Fe7Ni3 in C2/m by hybrid DFT (HSE06) => near-Fermi-level density of states (DOS, window half-width ≈ 0.2 eV) 0.396 states/eV per atom, near-E$_F$ spin polarization -44.25 %, maximum site-projected spin moment 3.114 Bohr magnetons
SrMoO4 in P21/c, (001) surface, 3.5 Å film by HISS => electron affinity 2.19 eV
PtPdNi2, (11-20) film, about 8 Å thick, with Zn for the outermost Pd by hybrid DFT (HSE06) => theoretical band gap E$_g$ 0.00 eV
HfNbNiSi$_2$ in C2/m by DFT (r2SCAN) => near-Fermi-level density of states (DOS, window half-width ≈ 0.2 eV) 0.477 states/eV per atom